Computed values

When the Bi(Ge)-Si(Ge) complex in diamond-cubic Ge (at the measured lattice, charge +1, C3v symmetry, local vibrational mode: the highest of 2, 2-fold degenerate) is calculated with DFT-HSE06, the harmonic wavenumber (64-site cell, one k-point) is 407 cm-1. We ran DFT-PBEsol on the band of the Zn-C stretch of CH2 bonded to C and Zn (one mode per cell) at the reacting site after the step O-SiMe3* + ZnEt2 → O-ZnEt* + SiMe3Et (earlier: SiMe3(NMe2) binds at O-H and loses NMe2 as HNMe2) on (101)-oriented alpha-cristobalite SiO₂ with 4.9 Q3 Si-OH surface sites per nm² (1.6 nm² supercell) (remark: such values missed their lab check in r2SCAN+rVV10; the product may have lower forms; less sure, as it couples to atoms that were held) and found that its harmonic wavenumber is 510 cm-1. When the band of the symmetric Si-Cl stretch of Cl bonded to Si (mixed with the skeletal bend at Si bonded to Cl, two O and Si; one mode per cell) at the reacting site after the step O-H* + O-Si(SiCl3)Cl2* → (O)2Si(SiCl3)Cl* + HCl (earlier: Si2Cl6 binds at O-H and loses Cl as HCl; SiCl3 = trichlorosilyl) on amorphous InGaZnO₄ surface carrying 6.9 × 10¹⁴ OH/cm² (1.2 nm² supercell) is calculated with DFT-PBEsol (remark: such values missed their lab check in r2SCAN+rVV10; one small patch, and a learned potential made the glass; another conformer than in r2SCAN+rVV10; the product may have lower forms; less sure, as it couples to atoms that were held), the harmonic wavenumber is 413 cm-1. We ran rev-vdW-DF2 on the band of the Si-N stretch of NH2 bonded to Ru and Si (one mode per cell) at the reacting site after the step Ru(chd)(CO)3 → Ru(chd)(CO)2* + CO (chd = 1,3-cyclohexadiene) on β-Si₃N₄(0001) with NH₂ and NH coverages of 6.0 and 6.0 nm⁻² (1.5 nm² supercell) (remark: such values missed their lab check in r2SCAN+rVV10; the product may have lower forms) and found that its harmonic wavenumber is 745 cm-1. When the band of the wag of GeH2 bonded to Ge and Si (mixed with the twist of GeH2 bonded to Ge and Si; bend of SiH bonded to three Si; one mode per cell) at the reacting site after the step Ge2H6(g) → Ge2H5* + H* (at the two atoms of one dimer (bare Si and bare Si)) on Si(001)-2×1 with adsorbed H on all spectator sites (2.4 nm² supercell) is calculated with DFT-PBEsol (remark: the product may have lower forms), the harmonic wavenumber is 585 cm-1. When a gain peak (mostly the antisymmetric C-H stretch of CH3 bonded to Si) in the infrared difference spectrum (after less before, reacting groups only, field normal to the surface, 20 cm-1 line width) of the step SiMe3(NMe2) → SiMe3* + NMe2* on clean GaAs(110) (1.4 nm² supercell) is calculated with r²SCAN+rVV10 (remark: the product may have lower forms), the harmonic wavenumber is 3081 cm-1. When the band of the bend of OH bonded to two Hf (the highest in wavenumber of 5 such; one mode per cell) at the reacting site after the step O-H* + O-HfCl3* → (O)2HfCl2* + HCl (earlier: HfCl4 binds at O-H and loses Cl as HCl) on amorphous HfO₂ surface carrying 6.7 × 10¹⁴ OH/cm² (1.2 nm² supercell) is calculated with DFT-PBEsol (remark: such values missed their lab check in r2SCAN+rVV10; one small patch, and a learned potential made the glass; the product may have lower forms), the harmonic wavenumber is 934 cm-1. When the band of the symmetric Mo-F stretch of F bonded to three Mo (one mode per cell) at the reacting site before the step F* + BF2* → BF3 (earlier: BF3 dissociates at its bond to F) on clean (110) surface of molybdenum (1.1 nm² supercell) is calculated with r²SCAN+rVV10 (remark: such values missed their lab check in r2SCAN+rVV10), the harmonic wavenumber is 413 cm-1. We ran rev-vdW-DF2 on the band of the skeletal bend at CH bonded to two C and Ru (mixed with the antisymmetric Ru-C stretch of CH bonded to two C and Ru; the 3rd highest in wavenumber of 4 such; 2 modes per cell) at the reacting site after the step RuCp2 → C10H9Ru* + H* (RuCp2 dissociates at a C-H bond of a ring) on clean (0001) surface of ruthenium (1.0 nm² supercell) (remark: such values missed their lab check in r2SCAN+rVV10; the product may have lower forms) and found that its harmonic wavenumber (intensity-weighted mean) is 587 cm-1. We ran r²SCAN+rVV10 on the band of the O-H stretch of OH bonded to three La (one mode per cell) at the reacting site after the step O-H* + HfCl4 → O-HfCl3* + HCl on hydroxylated h-La₂O₃(0001) slab carrying 10.0 OH groups per nm² (1.2 nm² supercell) (remark: such values missed their lab check in r2SCAN+rVV10; one of several forms of this termination; the product may have lower forms) and found that its harmonic wavenumber is 3763 cm-1, its anharmonic wavenumber (Morse estimate) is 3572 cm-1 and its harmonic wavenumber with D in place of H is 2740 cm-1. When the band of the antisymmetric Al-N stretch of NH bonded to three Al (one mode per cell) at the reacting site before the step O-H* + HfCl4 → O-HfCl3* + HCl on AlN(101̄0) fully covered with Al–OH and N–H groups (one adsorbate per top-layer Al or N) (0.9 nm² supercell) is calculated with rev-vdW-DF2 (remark: less sure, as it couples to atoms that were held), the harmonic wavenumber is 651 cm-1. We ran HSE06 at r²SCAN's lattice on the S(N)-V(N) complex in wurtzite GaN in P6₃mc (charge +1, C1 symmetry, local vibrational mode: the highest of 3, in a phonon gap) (remark: its lab check passed, but had no case like this) and found that its harmonic wavenumber is 396 cm-1.